crystal & symmetry & system & method & remark & ε$_s$ \\
\hline
triclinic ZnGaAlS$_3$O & P1 & - & DFT (PBEsol) & - & 8.5 \\
tetragonal Li$_2$NaTaS$_4$ & P$\bar{4}$2m & +3% equibiaxial strain in (001) & DFT (PBEsol) & - & 3.8 \\
cubic CaBrF & F$\bar{4}$3m & - & DFT (LDA) & - & 31.2 \\
monoclinic Pb$_3$CdSe$_4$ & C2/m & - & DFT (PBEsol) & doubtful & 89.9 \\